crystal	symmetry	functional	remark	net moment [μB per atom]
ErCuGe	P63mc, no. 186	r2SCAN	4f moments left out	0.00
SrMg3In2	P6/mmm	r2SCAN+rVV10	-	0.00
Y8RuSi7O28	Cm	r2SCAN0	-	0.05
ordered CdTe0.8S0.2	R3m, no. 160	r2SCAN+rVV10	-	0.00